With r2SCAN+rVV10, we obtain for a Br atom (bonded to 4 Cu of the surface) of reacted HBr (split into Br (on Cu) and H (on Cu)) on uncovered (100) face of copper (θ = 0.99 nm⁻²) (remark: other products may be lower) a bond length Br-Cu (to the surface) of 2.57 Å and a height above the adsorbate-free surface's top heavy atom of 1.9 Å.